compound, space group, system, method, remark, IP [eV], expt.
corundum-type indium(III) oxide, -, "(0001) facet, 9.8 Å film", DFT-LDA, -, 6.91, In2O3 (Ia-3): ionisation energy = 8.15 eV
ordered Ge0.5Si0.5O2, No. 18, "(010) facet, 9.4 Å film", DFT (PBE), -, 7.37, -
theta-aluminum oxide, -, "(001) facet, 5.4 Å film", DFT (PBEsol), -, 6.71, -
GeSi2N4, No. 11, "(010) facet, 7.4 Å film", DFT (PBEsol), -, 5.87, -
Hg3S2Se, No. 8, "(010) facet, 6.3 Å film", HSE06 hybrid DFT, -, 5.93, -
InGaAlSb3, P3m1, "(11-20) surface, 4.4 Å film", HSE06 hybrid DFT, -, 5.34, -
In4Ga2Se5S, Cm, "sheet, 2 layers", PBE+D3(BJ), doubtful, 5.58, -
Li3Ga2AlO6, No. 12, "(010) facet, 8.6 Å film", PBE+D3(BJ), -, 5.72, -
zinc selenide, -, "(110) thin film, about 8 Å thick, with Te for the outermost Se", revPBE, -, 4.94, -
W3S5Se, -, "neutral S monovacancy (site 5 of 5) in a sheet, 27-atom cell", HSE06 hybrid DFT, doubtful, 5.74, -
SnSiGe, Cm, "(010) surface, 4.2 Å film, hydrogen-capped", PBE0, -, 5.76, -
Pb4SnS2Te3, No. 166, "(11-20) facet, 8.8 Å film", DFT (PBEsol), -, 4.66, -
indium monosulfide, No. 194, "isolated sheet, 2 layers", PBEsol+D3(BJ), -, 6.14, -
Ge3Si3P4As2, No. 8, "isolated sheet, 2 layers", HSE06@PBE, doubtful, 5.22, -
WSSe, No. 8, "isolated sheet, 1 layer", r2SCAN+D3(BJ), -, 5.55, -
CaPbB4C4, No. 97, "(100) facet, 8.1 Å film", HSE06@PBE, -, 4.69, -